Computed values

compound; space group; functional; result
Ga1 S3 Sb1; P21/c; r²SCAN+rVV10; "principal component of the electric field gradient at the gallium site -6.71 ×10²¹ V/m²; EFG asymmetry parameter η at the Ga site 0.28; magnitude of the Ga quadrupole coupling constant 27.7 MHz; highest NQR transition frequency for Ga 14.0 MHz; principal component of the electric field gradient at the antimony site -24.5 ×10²¹ V/m²; EFG asymmetry parameter η at the Sb site 0.47"
Ba1 Ca2 In4 La1; R-3m; DFT-r2SCAN; "principal component of the electric field gradient at the barium site 0.86 ×10²¹ V/m²; EFG asymmetry parameter η at the Ba site 0.00; magnitude of the Ba quadrupole coupling constant 4.91 MHz; highest NQR transition frequency for Ba 2.45 MHz; principal component of the electric field gradient at the calcium site 0.75 ×10²¹ V/m²; EFG asymmetry parameter η at the Ca site 0.00"
Ac2 Cs3 La1 O6; C2/m; DFT-r2SCAN; "principal component of the electric field gradient at the lanthanum site 18.3 ×10²¹ V/m²; EFG asymmetry parameter η at the La site 0.01; magnitude of the La quadrupole coupling constant 90.9 MHz; highest NQR transition frequency for La 19.5 MHz; principal component of the electric field gradient at the actinium site 49.4 ×10²¹ V/m²; EFG asymmetry parameter η at the Ac site 0.00"
Co1 Rh5 Ta6; Immm; DFT-r2SCAN; "principal component of the electric field gradient at the cobalt site -0.94 ×10²¹ V/m²; EFG asymmetry parameter η at the Co site 0.37; magnitude of the Co quadrupole coupling constant 9.57 MHz; highest NQR transition frequency for Co 2.02 MHz"
BaAg2Te2; P-3m1; r²SCAN+rVV10; "principal component of the electric field gradient at the silver site 1.42 ×10²¹ V/m²; EFG asymmetry parameter η at the Ag site 0.00; principal component of the electric field gradient at the barium site -0.57 ×10²¹ V/m²; EFG asymmetry parameter η at the Ba site 0.00; magnitude of the Ba quadrupole coupling constant 3.26 MHz; highest NQR transition frequency for Ba 1.63 MHz"
KNaTl2Cl8; I-4; r²SCAN+rVV10; "principal component of the electric field gradient at the potassium site 0.051 ×10²¹ V/m²; EFG asymmetry parameter η at the K site 0.00; magnitude of the K quadrupole coupling constant 0.075 MHz; highest NQR transition frequency for K 0.038 MHz; principal component of the electric field gradient at the sodium site 0.167 ×10²¹ V/m²; EFG asymmetry parameter η at the Na site 0.00"
K2NbI8; C2/m; r²SCAN+rVV10; "principal component of the electric field gradient at the potassium site -1.71 ×10²¹ V/m²; EFG asymmetry parameter η at the K site 0.88; magnitude of the K quadrupole coupling constant 2.49 MHz; highest NQR transition frequency for K 1.40 MHz; principal component of the electric field gradient at the niobium site 3.15 ×10²¹ V/m²; EFG asymmetry parameter η at the Nb site 0.84"
Al1 Cl8 Cs1 Pb2; P-1; r²SCAN+rVV10; "principal component of the electric field gradient at the aluminum site 0.68 ×10²¹ V/m²; EFG asymmetry parameter η at the Al site 0.12; magnitude of the Al quadrupole coupling constant 2.41 MHz; highest NQR transition frequency for Al 0.722 MHz"
Ag1 Hf1 S2 Se1 Tl1; P21/m; DFT-r2SCAN; "principal component of the electric field gradient at the thallium site -6.65 ×10²¹ V/m²; EFG asymmetry parameter η at the Tl site 0.61; principal component of the electric field gradient at the silver site -1.82 ×10²¹ V/m²; EFG asymmetry parameter η at the Ag site 0.86; principal component of the electric field gradient at the hafnium site 8.95 ×10²¹ V/m²; EFG asymmetry parameter η at the Hf site 0.72"
Ag1 Ca2 Cu1; P21/m; DFT-r2SCAN; "principal component of the electric field gradient at the copper site 2.63 ×10²¹ V/m²; EFG asymmetry parameter η at the Cu site 0.93; magnitude of the Cu quadrupole coupling constant 14.0 MHz; highest NQR transition frequency for Cu 7.96 MHz; principal component of the electric field gradient at the silver site -5.28 ×10²¹ V/m²; EFG asymmetry parameter η at the Ag site 0.99"
Mo2 Pt1 Ta3; P4/mmm; DFT-r2SCAN; "principal component of the electric field gradient at the molybdenum site 3.10 ×10²¹ V/m²; EFG asymmetry parameter η at the Mo site 0.00; magnitude of the Mo quadrupole coupling constant 1.65 MHz; highest NQR transition frequency for Mo 0.494 MHz"
Ge1 O6 Si2; C2/c; DFT-r2SCAN; "principal component of the electric field gradient at the germanium site -3.24 ×10²¹ V/m²; EFG asymmetry parameter η at the Ge site 0.86; magnitude of the Ge quadrupole coupling constant 15.3 MHz; highest NQR transition frequency for Ge 2.40 MHz; principal component of the electric field gradient at the silicon site 0.60 ×10²¹ V/m²; EFG asymmetry parameter η at the Si site 0.56"
F2 In1 La2; I4/mmm; DFT-r2SCAN; "principal component of the electric field gradient at the lanthanum site -2.26 ×10²¹ V/m²; EFG asymmetry parameter η at the La site 0.00; magnitude of the La quadrupole coupling constant 11.3 MHz; highest NQR transition frequency for La 2.41 MHz; principal component of the electric field gradient at the indium site -14.1 ×10²¹ V/m²; EFG asymmetry parameter η at the In site 0.00"
Au2 Cu1 Pd1; P4/mmm; DFT-r2SCAN; "principal component of the electric field gradient at the palladium site -2.79 ×10²¹ V/m²; EFG asymmetry parameter η at the Pd site 0.00; magnitude of the Pd quadrupole coupling constant 44.5 MHz; highest NQR transition frequency for Pd 13.4 MHz; principal component of the electric field gradient at the copper site 0.39 ×10²¹ V/m²; EFG asymmetry parameter η at the Cu site 0.00"
palladium monosilicide (PdSi); P4/nmm; DFT-r2SCAN; "principal component of the electric field gradient at the palladium site -4.30 ×10²¹ V/m²; EFG asymmetry parameter η at the Pd site 0.00; magnitude of the Pd quadrupole coupling constant 68.6 MHz; highest NQR transition frequency for Pd 20.6 MHz; principal component of the electric field gradient at the silicon site -3.43 ×10²¹ V/m²; EFG asymmetry parameter η at the Si site 0.00"
Ni1 O4 Sc1 Zn1; C2/c; r²SCAN+U; "principal component of the electric field gradient at the zinc site 0.94 ×10²¹ V/m²; EFG asymmetry parameter η at the Zn site 0.59; magnitude of the Zn quadrupole coupling constant 2.76 MHz; highest NQR transition frequency for Zn 0.782 MHz; principal component of the electric field gradient at the nickel site -3.57 ×10²¹ V/m²; EFG asymmetry parameter η at the Ni site 0.18"
Sc5TeSe5; C2/m; DFT-r2SCAN; "principal component of the electric field gradient at the tellurium site 2.83 ×10²¹ V/m²; EFG asymmetry parameter η at the Te site 0.84"
Ga2 Ni4 Sc1 Ti1; P-6m2; DFT-r2SCAN; "principal component of the electric field gradient at the scandium site -2.74 ×10²¹ V/m²; EFG asymmetry parameter η at the Sc site 0.00; magnitude of the Sc quadrupole coupling constant 14.6 MHz; highest NQR transition frequency for Sc 3.12 MHz; principal component of the electric field gradient at the titanium site -3.37 ×10²¹ V/m²; EFG asymmetry parameter η at the Ti site 0.00"
SrAg6Al6; Immm; DFT-r2SCAN; "principal component of the electric field gradient at the strontium site 0.90 ×10²¹ V/m²; EFG asymmetry parameter η at the Sr site 0.05; magnitude of the Sr quadrupole coupling constant 6.63 MHz; highest NQR transition frequency for Sr 1.10 MHz"
As4 Au1 Ca2 Cu3; P-4m2; DFT-r2SCAN; "principal component of the electric field gradient at the calcium site 0.58 ×10²¹ V/m²; EFG asymmetry parameter η at the Ca site 0.19; magnitude of the Ca quadrupole coupling constant 0.573 MHz; highest NQR transition frequency for Ca 0.122 MHz"
Ga4 Ir1 La2 Rh1; Amm2; DFT-r2SCAN; "principal component of the electric field gradient at the rhodium site 11.6 ×10²¹ V/m²; EFG asymmetry parameter η at the Rh site 0.19"
Co1 Cs2 Pd2 Se4; Fmmm; r²SCAN+rVV10; "principal component of the electric field gradient at the cesium site -5.90 ×10²¹ V/m²; EFG asymmetry parameter η at the Cs site 0.33; magnitude of the Cs quadrupole coupling constant 0.490 MHz; highest NQR transition frequency for Cs 0.104 MHz; principal component of the electric field gradient at the cobalt site 11.3 ×10²¹ V/m²; EFG asymmetry parameter η at the Co site 0.67"
Ba1 Ni1 Si1; Cmce; DFT-r2SCAN; "principal component of the electric field gradient at the barium site -9.32 ×10²¹ V/m²; EFG asymmetry parameter η at the Ba site 0.04; magnitude of the Ba quadrupole coupling constant 53.2 MHz; highest NQR transition frequency for Ba 26.6 MHz; principal component of the electric field gradient at the nickel site 1.34 ×10²¹ V/m²; EFG asymmetry parameter η at the Ni site 0.94"
Li4InTaO6; C2; DFT-r2SCAN; "principal component of the electric field gradient at the indium site 3.41 ×10²¹ V/m²; EFG asymmetry parameter η at the In site 0.48; magnitude of the In quadrupole coupling constant 63.6 MHz; highest NQR transition frequency for In 10.4 MHz; principal component of the electric field gradient at the tantalum site -3.56 ×10²¹ V/m²; EFG asymmetry parameter η at the Ta site 0.08"